Calculated properties

reaction of F3Si–OSiF3 with HF and H2O | MP2 (Psi4, basis: jun-cc-pV(Q+d)Z) | activation energy: 0.164 eV
reaction in which F(H3SiO)2Si–OCOF eliminates CO2 | ωB97M-V (Psi4, def2-TZVPD) | activation energy: 0.952 eV | ΔE_rxn: -0.860 eV
reaction in which (H3C)3Si–OCF3 eliminates COF2 | OrbMol (a learned potential, on PBE0 structures) | activation energy: 1.518 eV | ΔE_rxn: 0.031 eV
the reaction of HF with H2Si in an H-capped Si3O3 ring | CCSD(T) at the basis limit | activation energy: 0.807 eV | ΔE_rxn: -0.545 eV
the reaction of HF and H2O with F(H3SiO)2Si-OH | CCSD(T) at the basis limit | activation energy: 0.098 eV
reaction in which F2(H3SiO)Si–OCHF2 eliminates HCOF | CCSD(T) at the basis limit | activation energy: 1.327 eV
the reaction of HF with H3Si-OCH3 | CCSD(T) at the basis limit | activation energy: 0.700 eV
HF attack at the H2Si site of the hydrogen-terminated Si2O2 ring | MP2 (PySCF, basis: jun-cc-pV(Q+d)Z) | activation energy: 0.363 eV
exchange channel of the reaction between (HO)3Si–OH and HCOF | CCSD(T) at the basis limit | activation energy: 1.214 eV
CO leaving (H3SiO)3Si-OCF | CCSD(T) at the basis limit | activation energy: 0.619 eV | ΔE_rxn: -2.424 eV
CH2O leaving H3Si-OCH2F | CCSD(T) at the basis limit | activation energy: 1.416 eV
H3Si–OH + HF | CCSD(T) at the basis limit | activation energy: 0.856 eV | ΔE_rxn: -0.439 eV
reaction in which F3Si–SiF3 eliminates SiF2 | CCSD(T) at the basis limit | activation energy: 2.087 eV | ΔE_rxn: 1.121 eV